Computed values

According to a collision-limit estimate on PBE0-D3(BJ) with Lindemann falloff, the gas-phase reaction TiBr4 → TiBr3 + Br (remark: not checked against measurements) has a common logarithm of an upper bound to k in s⁻¹ at 300 °C, N2 bath gas at 100 Pa of -11.6. At the r²SCAN+rVV10 level, Se_ads on free-standing monolayer puckered SnSe (remark: not checked against measurements) shows a binding energy of the free neutral atom to the sheet (positive if bound) of 2.31 eV. At the harmonic transition-state theory on r²SCAN+rVV10//rev-vdW-DF2 level, the reaction Ir(EtCp)(cod)* → Ir(cyclo[CCH2CH2CHCHCH2CH2CH])(EtCp)* + H* on Ir(111) (cod: 1,5-cyclooctadiene) (remark: the same calculation in rev-vdW-DF2 missed its lab check on barriers) shows a log10 kf(200 °C) in s⁻¹ of 10.7, a log10 kf(300 °C) in s⁻¹ of 11.1, a log10 kf(400 °C) in s⁻¹ of 11.4, a 300 °C reverse rate constant per site at unit coverages, log10(k/s⁻¹) of -15.0 and a log10 of the reactive sticking coefficient at 300 °C of 0.0. According to ωB97M(2)//PBE0-D3(BJ), the gas-phase reaction BiH2I → BiH2 + I (remark: not checked against measurements) has a bond dissociation energy at 298 K (as an enthalpy) of 195.1 kJ mol⁻¹. At the HSE06 level, O vacancy in amorphous Ga–Zn–O with a cation ratio Ga:Zn of 1:5 (mean over 10 sites with 4 Zn around the O site, Fermi level at the conduction band minimum, against ½O2) (remark: a learned potential made the glass; not checked against measurements) shows an E_form, charge state 0 of 3.41 eV. According to r²SCAN, F on the O site neighboring a missing Hf atom in HZO [Pc] (chemically ordered alloy, most stable configuration at every charge state) (remark: not checked against measurements) has a lowest eigenvalue of the elastic dipole tensor in charge state -3, with the Fermi level at the VBM (positive for lattice expansion) of 2.7 eV, an intermediate principal double-force moment of the defect (elastic dipole, positive = expansive), charge -3, Fermi level at the top of the valence band of 11.9 eV and a largest elastic dipole eigenvalue at charge -3, Fermi energy at the valence-band maximum (positive if the lattice expands) of 14.2 eV. At the r²SCAN+rVV10//rev-vdW-DF2 level, an adsorbate layer of SiCl on NbSi2(10-12) with Si termination (supercell area of 1.53 nm²) (remark: not checked against measurements) shows an average formation energy per adsorbate at a coverage of 0.7 nm⁻², relative to gas-phase SiH4, HCl and H2 of -1.68 eV, an average formation energy per adsorbate at a coverage of 2.6 nm⁻², relative to gas-phase SiH4, HCl and H2 of -1.71 eV, an average formation energy per adsorbate at a coverage of 3.9 nm⁻², relative to gas-phase SiH4, HCl and H2 of -1.69 eV, an average formation energy per adsorbate at a coverage of 7.8 nm⁻², relative to gas-phase SiH4, HCl and H2 of -1.36 eV and an average formation energy per adsorbate at a coverage of 8.5 nm⁻², relative to gas-phase SiH4, HCl and H2 of -1.28 eV. According to ωB97M-V//ωB97X-D3(BJ), the appearance of O⁺ from gaseous HCOF under electron impact (co-products: CHF + 2 e⁻) (remark: not checked against measurements) has a minimum energy thermochemically required for the reaction at 0 K of 21.75 eV.